Calculated properties

DFT-PBEsol predicts that LiAgGa2Se3Te (P1) has a lowest ω<sub>opt</sub>(Γ) (< 0 if imaginary) of 39.25 1/cm.

PET-MAD-S 1.6 (machine-learned potential) predicts that Ag<sub>2</sub>GaRh (P4/mmm) has a lowest ω<sub>opt</sub>(Γ) (< 0 if imaginary) of 95.43 1/cm.